Calculated properties

## amorphous SiO2 with 4.1 OH/nm², reaction O-[C5H13O2Si]* + Hf(OtBu)4 → O-Hf(OtBu)3* + [C5H13O2Si]OtBu (Hf(OtBu)4 = tetrakis(tert-butoxo)hafnium) at a full inhibitor layer of trimethoxy(propyl)silane (bound by Si(nPr)(OMe)3 + H* → SiC5H13O2* + CH4O; 2.8 per nm²), in-plane cell area 1.45 nm²
ωB97M-V//r2SCAN+rVV10 results
remark: not checked against measurements; from a constrained structure, not a true saddle; one patch of a glass that a learned potential made; the slab has a lower form
transition-state energy (relative to the separated reactants): 3.73 eV
activation barrier (from the adsorbed state): 4.75 eV

## amorphous Si3N4 with 4.3 NH2 and 4.3 NH per nm², reaction RuCpEt(CO)2 → RuC9H10O2* (in which the surface's Si-N bond parts; RuCpEt(CO)2 = dicarbonyl(cyclopentadienyl)(ethyl)ruthenium) at a full inhibitor layer of acetylacetone (enol) (bound by Hacac + NH2* → C5H7O2* + NH3; 3.4 per nm²), 1.16 nm² cell
rev-vdW-DF2//r2SCAN+rVV10 results
remark: not checked against measurements; from a constrained structure, not a true saddle; its edge-sharing tetrahedra may be unusually reactive; one patch of a glass that a learned potential made; the slab has a lower form
transition-state energy (relative to the separated reactants): 4.79 eV
activation barrier (from the adsorbed state): 5.37 eV
shift of the transition-state energy by the inhibitor (inhibited less uninhibited surface, each at its best site): 4.40 eV

## amorphous HfO2 with 6.7 OH/nm², reaction MoCl5 → MoCl4* + Cl* at a full inhibitor layer of 3-hexyne (bound by hexyne + H* → C6H11*; 2.5 per nm²), in-plane cell area 1.19 nm²
optB88-vdW//r2SCAN+rVV10 results
remark: not checked against measurements; an unconfirmed saddle; includes a rearrangement of the surface; one patch of a glass that a learned potential made
transition-state energy (relative to the separated reactants): -0.01 eV
shift of the transition-state energy by the inhibitor (inhibited less uninhibited surface, each at its best site): 2.36 eV

## amorphous Al2O3 with 7.2 OH/nm², reaction O-H* + WF6 → O-WF5* + HF at a full inhibitor layer of acetic acid (bound by AcOH + OH* → C2H3O2* + H2O; 5.4 per nm²), less one molecule per cell,, in-plane cell area 1.11 nm²
ωB97M-V//r2SCAN+rVV10 results
remark: not checked against measurements; one patch of a glass that a learned potential made; the reference layer relaxed to a lower form; the slab has a lower form
transition-state energy (relative to the separated reactants): 1.18 eV
activation barrier (from the adsorbed state): 1.74 eV
shift of the transition-state energy by the inhibitor (inhibited less uninhibited surface, each at its best site): 1.84 eV
reaction energy (from the separated reactants to the adsorbed products): 0.56 eV
reaction energy (from the separated reactants to the separated products): 0.16 eV